Within r²SCAN+rVV10, H-phase Ti2AlN(0001)/rhombohedral InSe(0001) (remark: this method failed a lab check: work of separation) is found to have a work of separation (WoS) of 2.40 J m-2. Within r²SCAN+rVV10, AgMg(110) on a TiC(001) substrate is found to have an interfacial cleavage energy of 1.67 J m-2, a work of adhesion (capped at twice the metal surface energy) of 1.67 J m-2, an equilibrium contact angle of 58.0 deg and an interfacial distance of 2.21 Å.